monoclinic Al13Fe4 / r2SCAN / single-crystal elastic constant C11 257 GPa / single-crystal elastic constant C12 82.4 GPa / single-crystal elastic constant C13 70.1 GPa / single-crystal elastic constant C22 233 GPa / single-crystal elastic constant C23 38.1 GPa / single-crystal elastic constant C33 277 GPa
MgWO6Te (space group R3, rhombohedral) / r²SCAN+rVV10 / single-crystal elastic constant C11 138 GPa / single-crystal elastic constant C12 34.1 GPa / single-crystal elastic constant C13 13.3 GPa / single-crystal elastic constant C33 64.0 GPa / single-crystal elastic constant C44 20.1 GPa / single-crystal elastic constant C14 1.2 GPa
AuPtSb4 (space group P21/c, monoclinic) / r2SCAN / single-crystal elastic constant C44 36.4 GPa / single-crystal elastic constant C55 35.8 GPa / single-crystal elastic constant C66 35.4 GPa / single-crystal elastic constant C15 -2.3 GPa / single-crystal elastic constant C25 -1.5 GPa / single-crystal elastic constant C35 0.0 GPa
Ba7SnB6O18 (space group R-3, rhombohedral) / r2SCAN / single-crystal elastic constant C11 97.7 GPa / single-crystal elastic constant C12 36.6 GPa / single-crystal elastic constant C13 57.1 GPa / single-crystal elastic constant C33 141 GPa / single-crystal elastic constant C44 31.6 GPa / single-crystal elastic constant C14 -2.7 GPa
C10H7Cu3I2N2S (space group C2/m, monoclinic) / r²SCAN+rVV10 / single-crystal elastic constant C44 11.2 GPa / single-crystal elastic constant C55 1.7 GPa / single-crystal elastic constant C66 7.3 GPa / single-crystal elastic constant C15 0.4 GPa / single-crystal elastic constant C25 -1.0 GPa / single-crystal elastic constant C35 -1.9 GPa
Sr4TeS3 (space group R-3m, rhombohedral) / r²SCAN+rVV10 / single-crystal elastic constant C11 88.8 GPa / single-crystal elastic constant C12 24.8 GPa / single-crystal elastic constant C13 33.0 GPa / single-crystal elastic constant C33 80.8 GPa / single-crystal elastic constant C44 41.0 GPa / single-crystal elastic constant C14 -11.1 GPa
PbZn5La2 (space group Cmcm, orthorhombic) / r2SCAN / single-crystal elastic constant C44 31.6 GPa / single-crystal elastic constant C55 53.2 GPa / single-crystal elastic constant C66 34.1 GPa
NaTmSe2O8 (space group P-1, triclinic) / r2SCAN / single-crystal elastic constant C45 4.8 GPa / single-crystal elastic constant C46 2.0 GPa / single-crystal elastic constant C56 -0.7 GPa